First-principles data

formula; space group; system; method; remark; result; experiment
LiBiZr2Se6; Pmm2; at a pressure of 2 GPa; LDA; doubtful: the gap is so narrow that the bands may be inverted; hole conductivity effective mass (directional harmonic mean) 0.583 m_0; -
LaYAl2O6; I-42m; +1.5% biaxial strain in the (001) plane; PBE; doubtful; hole conductivity effective mass (directional harmonic mean) 2.304 m_0; -
Cd2SnGeO6; R3; -; PBE; doubtful; hole conductivity effective mass (directional harmonic mean) 2.054 m_0; -
AuCl; -; nanosheet; PBE; -; hole conductivity effective mass (directional harmonic mean) 0.566 m_0; -
lonsdaleite (C); P63/mmc; -; PBE; -; hole conductivity effective mass (directional harmonic mean) 0.460 m_0; C (diamond, Fd-3m): hole mass 0.75 m_e (Hall effective mass)
ordered Cd0.5Hg0.5I2; P-4m2; -; vdW-DF; -; "hole conductivity effective mass (directional harmonic mean) 0.897 m_0; shear modulus (VRH average) 3.71 GPa; Young's modulus E in the Hill approximation 9.97 GPa; elastic stiffness constant C11 25.13 GPa; elastic stiffness constant C12 2.48 GPa"; -
Li2S; Pn-3m; -; r²SCAN+D3(BJ); -; hole conductivity effective mass (directional harmonic mean) 2.590 m_0; -
P-AuBr; -; uniaxial ε_[100] = -2.25%, ε⊥ = 0; PBE+D3(BJ); doubtful; hole conductivity effective mass (directional harmonic mean) 0.700 m_0; -
WMo3S4Se4; Cm; +3% uniaxial deformation along [001]; GFN1-xTB (tight binding); -; hole conductivity effective mass (directional harmonic mean) 2.052 m_0; -
GaAl2As3; Imm2; -3.6% uniaxial strain along [100], other dimensions held; LDA; -; "hole conductivity effective mass (directional harmonic mean) 0.198 m_0; energy relative to the unstrained structure 13.48 meV/atom; uniaxial stress (+ tensile, − compressive) -5.495 GPa"; -
HgZnS2; P63mc; -; r²SCAN; -; hole conductivity effective mass (directional harmonic mean) 0.286 m_0; -
Ba2PbTiO6; P4/mmm; at a pressure of 8 GPa; r²SCAN; -; hole conductivity effective mass (directional harmonic mean) 1.221 m_0; -
ordered In1.5Ga0.5O3; R3; -; PBE; doubtful; hole conductivity effective mass (directional harmonic mean) 1.752 m_0; -
T2-MgAl2C2; -; +2.4% equibiaxial strain in (0001), other strain components zero; PBEsol; -; "hole conductivity effective mass (directional harmonic mean) 0.625 m_0; energy relative to the unstrained structure 16.36 meV/atom; average in-plane stress (tensile positive) 9.109 GPa"; -
ordered PbS0.5Se0.5; R3m; -; LDA; -; hole conductivity effective mass (directional harmonic mean) 0.508 m_0; -
ordered WSe1.25Te0.75; Cm; under biaxial strain of +0.8% in the (100) plane; rev-vdW-DF2; -; hole conductivity effective mass (directional harmonic mean) 0.876 m_0; -
β-quartz SiO2; -; -; LDA; doubtful; hole conductivity effective mass (directional harmonic mean) 2.933 m_0; -
ZrSi4GeN8; I-4; under biaxial strain of +1.6% in the (001) plane; GFN1-xTB (tight binding); doubtful; hole conductivity effective mass (directional harmonic mean) 6.383 m_0; -
c-ZrO2; -; at a pressure of 1.5 GPa; RPBE; -; hole conductivity effective mass (directional harmonic mean) 0.714 m_0; -
HfZrSi2O8; P2; -; PBE; doubtful; hole conductivity effective mass (directional harmonic mean) 2.033 m_0; -
Y2GeSiO7; Cm; uniaxial ε_[001] = +3%, ε⊥ = 0; LDA; doubtful; hole conductivity effective mass (directional harmonic mean) 3.348 m_0; -
CsCa4AsO3; P-6m2; -; revTPSS; -; hole conductivity effective mass (directional harmonic mean) 2.021 m_0; -
Pb2SbBr; P3m1; -; r²SCAN; -; hole conductivity effective mass (directional harmonic mean) 0.810 m_0; -
LaScAl2O6; Fm-3m; -; PBEsol; -; hole conductivity effective mass (directional harmonic mean) 0.710 m_0; -